First-principles data

With r²SCAN+rVV10, we obtain for the band of the Si-O stretch of OH bonded to Si (one mode per cell) at the reacting site after the step La-O-H* + Hf(NMe2)4 → La-O-Hf(NMe2)3* + HNMe2 (earlier: LaCp3 binds at O-H and loses Cp as CpH, then H2O replaces the grafted group's Cp with OH, releasing CpH (twice)) on α-cristobalite SiO2(101) with 4.9 single silanols per nm² (1.6 nm² cell) (remark: not checked against measurements; other bonds also changed, which the equation doesn't show; the product may have lower forms) an IR intensity per cell with the field normal to the surface of 77 km/mol.
With r²SCAN on HSE06 geometries, we obtain for the point defect Sb<sub>Ga</sub> in β-gallium oxide in C2/m (charge +1, spin 1/2, on the Ga site with 6 O at a mean 2.00 Å, about Cs symmetry, nucleus: O with 2 Ga at 1.85 Å and 1 Sb at 2.07 Å, 2.07 Å from the atom with the most spin) (remark: this charge is never the stable one; in a test radical the isotropic part was over 25% off the all-electron value) a ¹⁷O isotropic hyperfine coupling constant of -153 MHz and an axial component of the ¹⁷O hyperfine tensor, (A∥ − A<sub>iso</sub>)/2 of -12.8 MHz.
Calculations on Al<sub>Hf</sub>–V<sub>O</sub> in monoclinic hafnium oxide (on the O site with 4 Hf neighbours at a mean 2.20 Å, net spin 0 μB at charge -1 and 1 μB at charge -2) with DD-r²SCAN (remark: the pair isn't bound at some charges) yield a transition level ε(−2/−1) measured from the VBM of 6.11 eV and a transition level ε(−2/−1) measured down from the CBM of 0.47 eV.
With DD-PBE0 on HSE06 geometries, we obtain for Hf<sub>Ge</sub>–V<sub>Ge</sub> in α-quartz germanium dioxide (charge -1, spin 1/2, about C1 symmetry, nucleus: Ge with 4 O at 1.70 to 1.78 Å, 4.01 Å from the atom with the most spin) a ⁷³Ge quadrupolar coupling constant of 44.9 MHz and a spin density integrated over the atom's Voronoi cell of 0.001 electrons.
With HSE06 on r²SCAN geometries, we obtain for a Ga atom (bonded to 4 O; 3.84 Å from the defect) at an O vacancy with one H 2.9 Å away (charge -1; as H on metal; the missing O was bonded to 1 In, 1 Ga and 2 Zn; the metals nearest to the vacant site are Ga at 1.7 Å, In at 1.9 Å, Zn at 2.2 Å, Zn at 2.3 Å and In at 3.6 Å) in amorphous indium gallium zinc oxide with an atomic ratio of In:Ga:Zn = 3:2:1 (remark: such values missed their lab check; a learned potential made the glass; it may ionize in a larger cell; metals trap two of the electrons, and in HSE06 such forms are almost never as stable as charge +1) a nuclear quadrupole coupling constant C_Q of ⁷¹Ga of 13.7 MHz.
With r²SCAN+rVV10, we obtain for a gain peak (mostly the O-H stretch of weakly hydrogen-bonded OH bonded to two Al; the 2nd highest in wavenumber of 3 such) in the infrared difference spectrum (after less before, reacting groups only, field normal to the surface, 20 cm-1 line width) of the step Ru(dmbd)(CO)3 → Ru(dmbd)(CO)2* + CO (dmbd = 2,3-dimethylbutadiene) on α-Al<sub>2</sub>O<sub>3</sub>(0001) (hydroxylated, bridging OH: 15.3 nm⁻²) (1.4 nm² cell) (remark: such values missed their lab check in r2SCAN+rVV10; the product may have lower forms) a vibrational frequency in the harmonic approximation of 3791 cm⁻¹.
Calculations on a regular C–C bond carrying 2 additional H atoms, near the interface of SiO<sub>2</sub> on the polar faces of SiC (4H), structural model 4 (1.1 Å into the 4H-SiC from interface 1, the Si face, (0001), of 4H-SiC against SiO2) with HSE (remark: one site in one model; a metastable level; this method missed its lab check) yield a (-1/-2) charge transition level above the VBM of 4H-SiC of 2.58 eV.
With r²SCAN+rVV10, we obtain for an unsupported (001) nanosheet comprising 6 cationic layers of orthorhombic Pca21-Hf<sub>0.5</sub>Zr<sub>0.5</sub>O<sub>2</sub> (polar axis c, Hf and Zr in alternate planes, 1×2 cell, with 2 × (OH⁻ added on the positive face and H⁺ added on the negative face), doped with 1 La for Hf and 1 interstitial H per 53 Å² cell, dopants in the outermost cation layer at the polarization's positive face) (remark: not checked against measurements) an average bond-vector distortion on doping, cation layer 1 counted from the P⁺ face of 0.32 angstrom, an average bond-vector distortion on doping, cation layer 2 counted from the P⁺ face of 0.14 angstrom, an average bond-vector distortion on doping, cation layer 3 counted from the P⁺ face of 0.05 angstrom, an average bond-vector distortion on doping, cation layer 4 counted from the P⁺ face of 0.02 angstrom, an average bond-vector distortion on doping, cation layer 5 counted from the P⁺ face of 0.01 angstrom and an average bond-vector distortion on doping, cation layer 6 counted from the P⁺ face of 0.00 angstrom.
Calculations on the point defect Ir<sub>Li</sub> in ferroelectric lithium niobate (in the growth that favours it most, with chemical potentials relative to the elements of 0 eV for Ir and -3.08 eV for Li) with r²SCAN with HSE06 band edges (remark: an unsure finite-size correction; not checked against measurements) yield a charge-state +6 formation energy (E<sub>F</sub> at the VB maximum) of -10.81 eV and a charge-state +5 formation energy (E<sub>F</sub> at the VB maximum) of -10.35 eV.
Calculations on an O atom (bonded to 2 In and 2 Zn; 3.44 Å from the defect) at an O vacancy holding one H (charge -1; as H on metal; the missing O was bonded to 1 In and 2 Zn; nearest metals Zn at 1.6 Å, Zn at 1.8 Å, In at 1.8 Å, Zn at 2.8 Å and In at 2.9 Å) in amorphous indium gallium zinc oxide with an atomic ratio of In:Ga:Zn = 1:1:4 with HSE06 on r²SCAN geometries (remark: such values missed their lab check; a learned potential made the glass; metals trap two of the electrons, and in HSE06 such forms are almost never as stable as charge +1) yield a ¹⁷O quadrupole coupling C_Q (eQV_zz/h) of -3.35 MHz.
Calculations on Mn<sub>Ga</sub>–O<sub>N</sub> in hexagonal gallium nitride (charge 0, spin 5/2, about Cs symmetry, nucleus: Ga with 4 N at 1.90 to 1.96 Å, 3.19 Å from the atom with the most spin, mean of 2 alike) with HSE yield a ⁶⁹Ga quadrupolar coupling constant C<sub>Q</sub> of -11.4 MHz, a η<sub>EFG</sub> of 0.59, a spin density integrated over the atom's Voronoi cell of 0.010 electrons, a N<sub>s</sub>↑ − N<sub>s</sub>↓ in the atom's PAW sphere of 0.002 electrons, a p-orbital spin population in the atom's PAW sphere of 0.003 electrons and a d-projected spin magnetization within the atom's PAW sphere of 0.003 electrons.
Calculations on perovskite KTaO3 with 2 Na for K in 8 formula units (one quasi-random cell, stress-free, space group P4/mmm, pseudocubic axes a ≤ b ≤ c) with PBEsol on r²SCAN+rVV10 geometries (remark: not checked against measurements; its symmetry isn't settled) yield an average sodium Born charge along a of 1.16 e, an average Z*<sub>bb</sub>(Na) of 1.16 e, a mean cc component of the Born effective charge tensor of Na of 1.14 e, an average potassium Born charge along a of 1.14 e, an average Z*<sub>bb</sub>(K) of 1.14 e and a mean cc component of the Born effective charge tensor of K of 1.15 e.
With r²SCAN, we obtain for silver migration along a Σ5 [001](310) symmetric tilt grain boundary of bcc-Mo (remark: this method missed its lab check) an Ag interstitial(cy) migration barrier along [001] of 0.66 eV and an Ag interstitial(cy) migration barrier along [1-30] of 0.89 eV.
Calculations on the gas-phase dissociative ionization e⁻ + MnCp(CO)2(PH3) → MnCp(CO)2⁺ + PH3 + 2 e⁻ with B2GP-PLYP-D3(BJ)//ωB97X-D3(BJ) (remark: not checked against measurements; the double hybrid and the other functionals disagree; a ground state's spin is unsure) yield a 0 K thermochemical limit for the reaction of 9.76 eV.
With r²SCAN on r²SCAN+rVV10 geometries, we obtain for an O atom (in OH; bonded to H, and to Si and Ge of the surface) of reacted H2O2 (split into OH (on Ge and Si) and OH (on Si)) on uncovered (100) face of Si<sub>0.5</sub>Ge<sub>0.5</sub>, reconstructed into asymmetric dimers with primitive (2×2) periodicity (coverage 0.82 per nm²) (remark: one random arrangement of the alloy; other products may be lower) an O Bader charge (ground state) of -1.45 e, a final-state partial charge on O from Bader analysis, including the charge of the core hole of -0.93 e and a ΔN<sub>Bader</sub> of the adsorbate (core-hole state minus ground state, overestimates charge transfer) of 0.28.
With r²SCAN, we obtain for an O atom (bonded to 2 In and 2 Zn; 2.40 Å from the defect) at interstitial H (charge -1; as H on metal; nearest metals Zn at 1.7 Å, In at 1.9 Å, Zn at 2.6 Å, In at 3.2 Å and In at 3.3 Å) in amorphous indium gallium zinc oxide with an atomic ratio of In:Ga:Zn = 5:1:3 (remark: such values missed their lab check; a learned potential made the glass; usually not the lowest form at this charge; includes a lasting rearrangement of the glass; the sign means little, as η is near 1) a ¹⁷O quadrupole coupling C_Q (eQV_zz/h) of -3.63 MHz and a quadrupolar asymmetry of 0.96.